Simulation summary

According to PET-OMAD-S+D3(BJ) (machine-learned potential), triclinic BiSbS<sub>2</sub>Br<sub>2</sub> in P-1 has an incompressibility of 35 GPa.
At the DFT-PBEsol level, Ca2Ir2ZnSi in P4mm shows an incompressibility of 64 GPa.
At the hybrid DFT (HSE06) level, tetragonal W<sub>2</sub>VMo<sub>3</sub>Cr<sub>2</sub> in I4mm shows an incompressibility of 288 GPa.
At the hybrid DFT (HSE06) level, tetragonal Al<sub>3</sub>PTe<sub>2</sub> in I4/mmm (remark: doubtful: it relaxed to a cell whose proportions differ from the given one's by over 8%) shows an incompressibility of 30 GPa.
At the DFT-PBEsol level, RbLiPtF6 in P312 shows an incompressibility of 26 GPa.
At the PET-OMat-S (machine-learned potential) level, orthorhombic ordered MgNi<sub>2</sub>As<sub>0.5</sub>P<sub>1.5</sub> in Amm2 shows an incompressibility of 122 GPa.
At the PET-OMAD-S (machine-learned potential) level, tetragonal Al<sub>2</sub>CTe in P-4m2 shows an incompressibility of 91 GPa.
At the hybrid DFT (HSE06) level, tetragonal CaZr<sub>2</sub>Ir<sub>2</sub> in I4/mmm shows an incompressibility of 126 GPa.
At the DFT-PBEsol level, tetragonal CaGa<sub>2</sub>SiP<sub>4</sub> in I-42m shows an incompressibility of 68 GPa.
According to DFT-PBEsol, cubic ordered LiTa<sub>0.75</sub>Nb<sub>0.25</sub>O<sub>3</sub> in Im-3m has an incompressibility of 205 GPa.
According to DFT-PBEsol, Al4S2TeSe3 in P1 has an incompressibility of 29 GPa.
According to PET-OMat-S (machine-learned potential), GePtS2Se2 in Imm2 has an incompressibility of 46 GPa.